Simulation summary

[rev-vdW-DF2//r2SCAN+rVV10] Si(001)-(2×1):H, neutral C atom on Si's site, A = 2.36 nm² per surface cell (remark: r2SCAN+rVV10 missed its lab check): E_seg(9→6), negative = favourable = -0.03 eV
[r2SCAN+rVV10] strained Si(001)-2x1:H (+1.5% in-plane, negative for compression), neutral P atom on Si's site, A = 2.44 nm² per surface cell (remark: this method missed its lab check): E_seg(9→6), negative = favourable = -0.02 eV, segregation energy from the ninth atomic layer to the top atomic layer, with that site's H gone to the gas as ½ H2 (negative if favourable) = -0.63 eV
[r2SCAN+rVV10] Ge(001)-(2×1):Cl, neutral Si atom on Ge's site, A = 1.28 nm² per surface cell (remark: this method missed its lab check): E_seg(9→6), negative = favourable = 0.00 eV
[RPBE//r2SCAN+rVV10] H-covered Si(001)-2×1, strained by −3.0% in its plane, neutral Sb atom on Si's site, 2.22 nm² cell (remark: r2SCAN+rVV10 missed its lab check; a state is metallic, and so sensitive to the k-mesh): segregation energy from the ninth atomic layer to the sixth atomic layer (negative if favourable) = 0.00 eV, segregation energy from the ninth atomic layer to the top atomic layer, with that site's H gone to the gas as ½ H2 (negative if favourable) = -1.38 eV
[RPBE//r2SCAN+rVV10] Si(001)-(2×1):H, neutral As atom on Si's site, A = 2.36 nm² per surface cell (remark: r2SCAN+rVV10 missed its lab check): E_seg(9→6), negative = favourable = 0.01 eV, segregation energy from the ninth atomic layer to the top atomic layer, with that site's H gone to the gas as ½ H2 (negative if favourable) = -1.00 eV
[RPBE//r2SCAN+rVV10] clean 2×1 reconstruction of Si(001), using a four-dimer slab cell, neutral Sn atom on Si's site, A = 1.18 nm² per surface cell (remark: r2SCAN+rVV10 missed its lab check): E_seg(9→6), negative = favourable = -0.02 eV
[rev-vdW-DF2//r2SCAN+rVV10] clean Ge(001)-(2×1) surface, neutral P atom on Ge's site, A = 1.28 nm² per surface cell (remark: r2SCAN+rVV10 missed its lab check): E_seg(9→6), negative = favourable = -0.13 eV
[r2SCAN+rVV10] Ge(001)-(2×1):Cl, neutral B atom on Ge's site, A = 1.28 nm² per surface cell (remark: this method missed its lab check): E_seg(9→6), negative = favourable = -0.01 eV, segregation energy from the ninth atomic layer to the top atomic layer, with that site's Cl gone to the gas as ½ Cl2 (negative if favourable) = 2.27 eV